Computed values

Q: What does HSE06 + SOC give for the In0.8125Al0.1875As0.0625P0.9375/InP heterojunction, pseudomorphic on InP(001)?
A: The conduction-band offset (InP minus In0.8125Al0.1875As0.0625P0.9375) is -0.221 eV, the valence-band offset (In0.8125Al0.1875As0.0625P0.9375 minus InP) is -0.0241 eV, the calculated band gap of In0.8125Al0.1875As0.0625P0.9375 is 1.63 eV and the calculated band gap of InP is 1.38 eV.

Task: estimate the HSE06 + SOC result for Si0.9375Sn0.0625/Si0.6875Ge0.3125 on Si0.6875Ge0.3125(110).
Answer: conduction-band offset (Si0.6875Ge0.3125 minus Si0.9375Sn0.0625) 0.130 eV, valence-band offset (Si0.9375Sn0.0625 minus Si0.6875Ge0.3125) -0.0735 eV, calculated band gap of Si0.9375Sn0.0625 0.964 eV and calculated band gap of Si0.6875Ge0.3125 1.02 eV

Q: What does a dielectric-dependent hybrid + SOC give for the SrxPb1−xGeO3 (x = 0.5)/LaAlO3 heterojunction, pseudomorphic on Sr0.5Pb0.5GeO3(001) (remark: this method failed a lab check: barrier for electrons)?
A: The conduction-band offset (LaAlO3 minus Sr0.5Pb0.5GeO3) is 3.53 eV.

Task: estimate the HSE06 + SOC result for the ZnTe/Cd0.75Mg0.25S0.375Se0.625 heterojunction, pseudomorphic on ZnTe(001).
Answer: conduction-band offset (Cd0.75Mg0.25S0.375Se0.625 minus ZnTe) -1.11 eV, valence-band offset (ZnTe minus Cd0.75Mg0.25S0.375Se0.625) 1.09 eV, calculated band gap of ZnTe 1.99 eV and calculated band gap of Cd0.75Mg0.25S0.375Se0.625 1.97 eV